Calculated properties

We ran r2SCAN+D3(BJ) on the point defect Se<sub>Cl</sub><sup>×</sup> in SbSeCl (No. 11) (cell size N<sub>atoms</sub> = 24) (remark: doubtful: it relaxed to a cell whose proportions differ from the given one's by over 8%) and found that its calculated largest energy gap near the Fermi level is 1.230 eV and its calculated HOMO-LUMO energy gap ΔE<sub>HL</sub> is 0.000 eV.
When the (10-10) surface of Sc3PtGa5 (P-62m) (5.7 Å film) is calculated with DFT (r2SCAN), the work function φ is 3.9 eV.
We ran hybrid DFT (HSE06) on the point defect Zn<sub>In</sub> (5-fold site) in BaIrPdIn<sub>2</sub> (No. 67) (1/12 substitution) and found that its energy of substitution is 0.2 eV.
When a neutral Y vacancy in Y3PdAuAgIn3 (P3) (27-atom cell, from the pure elements) is calculated with PET-OMAD-S (machine-learned potential), the E<sub>f</sub> is 3.1 eV.
We ran DFT-PBEsol on YScPd4Sn2 (R-3m) and found that its bulk modulus is 124 GPa.
We ran DFT-PBEsol on Na substituting for Sr (next to 6 Au and 12 Pd) in Sr2Pd5Au5 (Pmmm) (1 in 4) and found that its DOS near E<sub>F</sub> (about ±0.4 eV) is 0.529 states/eV per atom.
We ran r2SCAN+D3(BJ) on an isolated sheet of In<sub>3</sub>Ga<sub>5</sub>Se<sub>4</sub>S<sub>4</sub> (No. 6) (1L) and found that its electron effective mass is 0.26 mₑ.
When the point defect W<sub>Pu</sub> in PuOsB<sub>2</sub> (No. 62) (1/8 substitution) is calculated with DFT-PBEsol, the DOS near E<sub>F</sub> (about ±0.4 eV) is 1.201 states/eV per atom, the spin polarization ratio near the Fermi energy is 71.54 %, the net μ<sub>spin</sub> per cell is 29.53 μ_B and the largest on-site spin moment is 4.020 μ_B.
When the point defect Ga<sub>Sn</sub> in CsRbSnI<sub>6</sub> (No. 216) (1/4 substitution) is calculated with DFT (r2SCAN), the lattice parameter a is 11.70 Å, the avg. dopant–NN distance (6 neighbors) is 2.796 Å and the change in cell volume per atom is -2.032 %.
When the (11-20) surface plane of GaAl<sub>3</sub>As<sub>3</sub>Sb (No. 156) (t<sub>film</sub> = 6.1 Å) is calculated with DFT-PBEsol, the E<sub>vac</sub> − E<sub>CBM</sub> is 4.6 eV.
When TaSn (No. 198) is calculated with DFT (LDA), the DOS near E<sub>F</sub> (about ±0.2 eV) is 0.385 states/eV per atom.
We ran hybrid DFT (HSE06) on the point defect Va<sub>As</sub><sup>×</sup> (site 1 of 2) in Sc<sub>6</sub>SbAs<sub>3</sub>S<sub>2</sub> (No. 2) (36-atom host supercell, chemical potentials taken from the elemental phases) (remark: doubtful: it includes the strain energy of another functional's geometry) and found that its E<sub>f</sub> is 3.8 eV.
We ran hybrid DFT (HSE06) on the point defect Si<sub>Pt</sub><sup>×</sup> in PtPdNi<sub>2</sub>Si<sub>2</sub> (No. 99) (cell size N<sub>atoms</sub> = 24) and found that its DOS near E<sub>F</sub> (about ±0.4 eV) is 0.223 states/eV per atom.
When the point defect Hg<sub>Al</sub> (site 4 of 6) in GaAl<sub>6</sub>P<sub>6</sub>Sb (No. 8) (1/18 substitution) is calculated with SevenNet-0 (machine-learned potential), the energy of substitution is 0.9 eV.
When Ba<sub>3</sub>Sr<sub>2</sub>SnS<sub>6</sub> (No. 5) is calculated with PET-MAD-S 1.6 (machine-learned potential), the E<sub>form</sub> is -2.1 eV atom⁻¹.
We ran r2SCAN-L on the point defect Cd<sub>Mg</sub> in MgRh<sub>6</sub>SiAs<sub>3</sub> (No. 187) (dopant: Cd, 16.7%) and found that its DOS near E<sub>F</sub> (about ±0.4 eV) is 0.466 states/eV per atom.
When the (110) surface of Ga4SiO8 (C2/m) (8.5 Å film) is calculated with DFT (r2SCAN), the calculated energy gap is 2.8 eV.
We ran MS0 on a neutral In vacancy (next to 1 Ga and 3 Te) in InGaSeTe (R3m) (32-atom cell) (remark: doubtful: the moment doesn't fit the electron count, so bands are partly filled on this k-mesh) and found that its net μ<sub>spin</sub> per cell is 0.688 μ_B and its largest on-site spin moment is 0.131 μ_B.
When the (110) surface plane of MgYPd<sub>2</sub> (No. 123) (t<sub>film</sub> = 7.1 Å) is calculated with r2SCAN+D3(BJ), the surface energy γ is 1.3 J m⁻².
When a neutral missing Ge atom in Ca2RhGeSn (C2/m, #12) (cell size N_atoms = 30) is calculated with BLYP, the DOS near E<sub>F</sub> (about ±0.4 eV) is 0.532 states/eV per atom.
We ran SG4 on the point defect Va<sub>N</sub><sup>×</sup> (site 2 of 3) in Hf<sub>3</sub>CN<sub>2</sub> (No. 123) (48-atom host supercell, chemical potentials taken from the elemental phases) (remark: doubtful: it includes the strain energy of another functional's geometry) and found that its E<sub>f</sub> is 3.4 eV.
When the (100) surface plane of NaCuF<sub>3</sub> (sodium copper trifluoride) (No. 62) (t<sub>film</sub> = 5.6 Å) is calculated with hybrid DFT (HSE06), the surface energy γ is 0.3 J m⁻².
We ran OFR2 on the point defect Va<sub>Rh</sub><sup>×</sup> in Rh<sub>2</sub>Pt<sub>7</sub> (No. 162) (cell size N<sub>atoms</sub> = 27) and found that its DOS near E<sub>F</sub> (about ±0.4 eV) is 1.526 states/eV per atom.
When MgCd3SSe3 (Cm) is calculated with DFT (LDA) (remark: doubtful: it includes the strain energy of another functional's geometry), the E<sub>form</sub> is -0.7 eV atom⁻¹.
We ran hybrid DFT (HSE06) on CsTlCu<sub>2</sub>Ti<sub>2</sub>Se<sub>6</sub> (No. 6) and found that its calculated energy gap is 0.9 eV.
We ran HSE03 on the (010) surface plane of GaAlAsSb (No. 8) (t<sub>film</sub> = 8.0 Å) and found that its work function φ is 4.7 eV.
We ran TASK on the point defect Mg<sub>Si</sub> (site 2 of 4) in SiO<sub>2</sub> (silica) (No. 1) (1/8 substitution) and found that its threshold energy for strong absorption (10 per micrometer) is 10.46 eV, its R at 589 nm is 2.846 %, its RI at 589 nm is 1.220, its Im(ñ) at 589 nm is 0.307, its RI at 193 nm is 1.368 and its Im(ñ) at 193 nm is 0.010.
When the point defect C<sub>i</sub><sup>×</sup> in Nb<sub>3</sub>Ru<sub>5</sub>Co<sub>2</sub>Ag<sub>2</sub> (No. 6) (24-atom host supercell, chemical potentials taken from the elemental phases) is calculated with hybrid DFT (HSE06) (remark: doubtful: it includes the strain energy of another functional's geometry), the E<sub>f</sub> is 1.2 eV.
We ran DFT-PBEsol on Zn5Te2SSe2 (P1) and found that its maximum zone-centre vibrational frequency of the computational cell is 292.9 cm^-1, its energy relative to the composition-weighted average of Zn<sub>5</sub>S<sub>3</sub>Se<sub>2</sub> and Zn<sub>5</sub>Te<sub>3</sub>Se<sub>2</sub> in their C2 forms is 11.84 meV/atom and its directionally averaged hole effective mass (harmonic mean) is 0.248 mₑ.
We ran DFT-PBEsol on Ba<sub>2</sub>Ag<sub>2</sub>S<sub>2</sub>Se (No. 12) (remark: doubtful) and found that its electron effective mass is 0.26 mₑ.
We ran r2SCAN+SOC on the point defect Sr<sub>La</sub> (7-fold site) in La<sub>4</sub>Ni<sub>3</sub>Pb<sub>4</sub> (No. 146) (1/12 substitution) and found that its DOS near E<sub>F</sub> (about ±0.4 eV) is 0.662 states/eV per atom.
When Ga substituting for Al (site 2 of 4) in In2Al4As5Sb (P3m1) (1 in 16) is calculated with DFT (LDA) (remark: doubtful: it includes the strain energy of another functional's geometry), the energy of substitution is 0.4 eV.